First-principles data

The Zn 2p photoelectron line of La$_3$Zn$_{22}$ (I4$_1$/amd, No. 141) (reference: zinc, in space group 194) was studied in r2SCAN, where its Fermi-referenced E$_B$ equals 1021.58 eV, its core-level shift (CLS) equals -0.22 eV, its initial-state BE shift equals -0.17 eV and its screening correction to the initial-state core-level shift equals -0.05 eV.

The Si 2p core level of Ti2Ge3Si (C2221) (reference: silicon, in space group 227) was studied in r2SCAN, where its Fermi-referenced E$_B$ equals 98.84 eV, its core-level shift (CLS) equals 0.05 eV, its initial-state BE shift equals 0.53 eV and its screening correction to the initial-state core-level shift equals -0.48 eV.

The Ir 4f photoelectron line of Mo$_3$Ir (Pm$\bar{3}$n, No. 223) (reference: iridium, in space group 225) was studied in r2SCAN, where its Fermi-referenced E$_B$ equals 60.49 eV, its core-level shift (CLS) equals -0.31 eV, its initial-state BE shift equals -0.29 eV and its screening correction to the initial-state core-level shift equals -0.02 eV.

Within HSE06, the Sr 3d5/2 core level of SrNbO3 (Pnma) is found to have a Fermi-referenced E$_B$ of 133.88 eV.

Within r2SCAN, the Fe 2p photoelectron line of Zr$_2$Fe$_3$Ge (P6$_3$/mmc, No. 194) (reference: LaFePO, in space group 129) is found to have a Fermi-referenced E$_B$ of 707.23 eV, a core-level shift (CLS) of 0.43 eV, an initial-state BE shift of 0.32 eV and a screening correction to the initial-state core-level shift of 0.12 eV.

The Ir 4f photoelectron line of Nb$_3$Ir (Pm$\bar{3}$n, No. 223) (reference: iridium, in space group 225) was studied in r2SCAN, where its Fermi-referenced E$_B$ equals 60.64 eV, its core-level shift (CLS) equals -0.16 eV, its initial-state BE shift equals -0.32 eV and its screening correction to the initial-state core-level shift equals 0.16 eV.

Within HSE06, the P 2p3/2 core level of NbP (I41md) (remark: The crystal has few states at the Fermi level, so the lifted electron may raise that level in the supercell, and the energy with it. In r2SCAN such crystals' lines lay up to 0.8 eV above those with the electron taken out) is found to have a Fermi-referenced E$_B$ of 128.54 eV.

The Ca 2p photoelectron line of BaCaAl (I4mm, No. 107) (reference: calcium, in space group 225) was studied in r2SCAN, where its Fermi-referenced E$_B$ equals 345.85 eV, its core-level shift (CLS) equals -0.35 eV, its initial-state BE shift equals -0.47 eV and its screening correction to the initial-state core-level shift equals 0.12 eV.

Within r2SCAN, the Sn 3d photoelectron line of Cu3Ti-type Cu$_3$Sn (reference: white tin, in space group 141) is found to have a Fermi-referenced E$_B$ of 485.10 eV, a core-level shift (CLS) of 0.20 eV, an initial-state BE shift of 0.08 eV and a screening correction to the initial-state core-level shift of 0.13 eV.

Within r2SCAN, the Ba 3d photoelectron line of BaN$_2$ (C2/c, No. 15) (reference: barium, in space group 229) is found to have a Fermi-referenced E$_B$ of 779.78 eV, a core-level shift (CLS) of -0.72 eV, an initial-state BE shift of -1.35 eV and a screening correction to the initial-state core-level shift of 0.64 eV.

Within r2SCAN, the B 1s photoelectron line of W$_2$CoB$_2$ (Immm, No. 71) (reference: ZrB2, in space group 191) is found to have a Fermi-referenced E$_B$ of 188.15 eV, a core-level shift (CLS) of 0.25 eV, an initial-state BE shift of 0.37 eV and a screening correction to the initial-state core-level shift of -0.12 eV.

Within HSE06, the B 1s photoelectron line of AlB2-type TaB$_2$ (P6/mmm, No. 191) is found to have a Fermi-referenced E$_B$ of 189.12 eV.

The Hf 4f core level of Hf2Ge (I4/mcm) (reference: hafnium, in space group 194) was studied in r2SCAN, where its Fermi-referenced E$_B$ equals 14.01 eV, its core-level shift (CLS) equals -0.19 eV, its initial-state BE shift equals -0.28 eV and its screening correction to the initial-state core-level shift equals 0.09 eV.

Within HSE06, the Hf 4f7/2 photoelectron line of FeB-type HfSi is found to have a Fermi-referenced E$_B$ of 14.49 eV.

Within r2SCAN, the N 1s core level of TaMoN (P4/nmm) (reference: TiN, in space group 225) is found to have a Fermi-referenced E$_B$ of 397.92 eV, a core-level shift (CLS) of 0.75 eV, an initial-state BE shift of 0.59 eV and a screening correction to the initial-state core-level shift of 0.16 eV.

The Ta 4f photoelectron line of Ti$_7$TaC$_8$ (Fm$\bar{3}$m, No. 225) (reference: tantalum, in space group 229) was studied in r2SCAN, where its Fermi-referenced E$_B$ equals 23.05 eV, its core-level shift (CLS) equals 1.45 eV, its initial-state BE shift equals 0.93 eV and its screening correction to the initial-state core-level shift equals 0.52 eV.